First-principles data

We ran r2SCAN+rVV10 on initially bare Mo(211), after adsorbing 16.5 S per nm² (0.97 nm² cell) (remark: a rebuilt layer, which a real surface needn't reach; r2SCAN+rVV10's magnetism here may be an artefact) and found that its back-bond scission count per cell is 24.
When initially bare 4H-SiC(11-20), after adsorbing 0.9 HCl per nm² (1.07 nm² cell) is calculated with r2SCAN+rVV10, the back-bond scission count per cell is 0.